RPBE//rev-vdW-DF2 gives RuCl4(ads) → RuCl3(ads) + Cl(ads) on the Ru(0001) surface (remark: it probably has a faster way to split; further bonds break past the saddle) an activation energy from the adsorbed reactant of 0.28 eV and an apparent activation barrier, referenced to the gas-phase reactant of -3.63 eV.